First-principles data

MACE-MPA-0 (machine-learned potential) predicts that Ga2Al2N3P (space group P3m1) has a volume of 13 A^3/atom.
r2SCAN+D3(BJ) predicts that In2 S4 Zn1 (space group No. 186) has a cell length a of 3.873 angstrom and a unit cell dimension c of 24.44 angstrom. As measured, In2 S4 Zn1 (P63mc) has a = 3.85, c = 24.68 Å (polytype IIb, 300 K).
r²SCAN gives a neutral O interstitial in NiAs-type SnCu (space group P63/mmc) (32-atom cell) a mean density of states in a window of roughly ±0.4 eV centred on EF of 0.291 states/eV per atom.
vdW-DF-cx gives the (001) Al4 Ni3 surface (space group No. 12) (t_film = 4.5 Å) a WF of 4.2 eV.
PET-OMat-S (machine-learned potential) predicts that Ga1 P1 has an E_form of -0.4 eV atom⁻¹. Experiment gives it a formation enthalpy of -24.4 kcal/mol (sphalerite, 298 K, dissociation pressure).
GGA-PBE gives the (100) Ge1 Nb1 Si3 Ti1 surface (space group No. 5) (t_film = 4.2 Å) (remark: doubtful: it includes the strain energy of another functional's geometry) an E_surf of 1.5 J/m².
GGA-PBEsol gives a neutral O vacancy (next to 2 Nb) in Sr2NbTiO6 (space group P4/mmm) (30-atom cell) an average outward displacement of the defect's nearest neighbors of -0.086 angstrom and a greatest distance moved by any host atom of 0.145 angstrom.
DFT-LDA gives the (11-20) ordered GaP0.6As0.4 surface (space group No. 160) (t_film = 7.8 Å) (remark: doubtful: it includes the strain energy of another functional's geometry) an E_surf of 0.9 J/m².